| crystal | space group | system | functional | result |
|---|---|---|---|---|
| Co5Pd | Amm2 | biaxially strained by +3% in the (001) plane | PET-OMat-S (machine-learned potential) | V/N 12.1 Å3/atom |
| MoTe2 | - | isolated sheet, uniaxial strain ε_xx = +4.8%, x ∥ shortest lattice vector | DFT-r2SCAN | minimum optical phonon frequency ω_min at the Γ point (imaginary modes negative) 115.0 cm-1 |
| GeMgO5Ti | Amm2 | - | rigid-ion Morse (force field) | bulk modulus K 171 GPa |
| CuO | P42/mmc | +4.5% biaxial strain in the (100) plane, other dimensions held | SevenNet-0 (machine-learned potential) | strain energy 46.58 meV/atom; mean in-plane stress (negative in compression) 13.89 GPa |